| compound | symmetry | case | method | remark | result |
|---|---|---|---|---|---|
| Ba3ZnNb2O9 (barium zinc niobium oxide) | #164 | antisite Nb on the Zn sublattice (Nb_Zn) | r2SCAN with HSE06 band edges | further charges may be stable | spectral width of the emission at T = 300 K (h⁺ capture, initial q = +2) 0.63 eV |
| CaF2 (calcium fluoride) | #225 | vanadium substituting for Ca | r2SCAN with HSE06 band edges | - | spectral width of the emission at T = 300 K (h⁺ capture, initial q = 0) 0.84 eV |